At the r2SCAN+SOC level, a Hg_Au center (next to 2 Au, 3 In and 4 Sb) in Au4In3Sb (space group Pmm2, No. 25) (1 in 16) shows a D(E) averaged from about 0.4 eV below to about 0.4 eV above E_F of 0.321 states/eV per atom.